DFT results

When a two-dimensional structure of Sn<sub>2</sub>S<sub>3</sub>Se is calculated with HSE06 (remark: doubtful), the electron affinity (EA) is 5.20 eV.
We ran LDA on a two-dimensional structure of GeI<sub>2</sub> (in the unit cell of SnI<sub>2</sub>) and found that its electron affinity (EA) is 4.84 eV.
We ran HSE06 on a two-dimensional structure of SnGeSe<sub>2</sub> (+4.8% in-plane biaxial strain) (remark: doubtful) and found that its electron affinity (EA) is 3.69 eV.
We ran PBEsol on a two-dimensional structure of TiMnCl<sub>6</sub> (+2.4% in-plane biaxial strain) and found that its electron affinity (EA) is 5.66 eV.